Calculated properties

Task: estimate the r2SCAN+rVV10 result for the etch step H(g) → H (on its neighbour Si), with the surface's Ge-Si parted (the first reaction of H• near the Ge-Si back bond of (*Si)2GeF2; once the site has reacted with 1 F2) on Si0.5Ge0.5(100)-2×1 capped with one F per dimer atom (near the site: one Si atom starts bonded to Si at 2.35, Ge at 2.39, Ge at 2.39, Ge at 2.40 Å, 1.22 nm² cell) (remark: one random arrangement of the alloy).
Answer: r(Si–H) for the newly formed bond, product 1.52 Å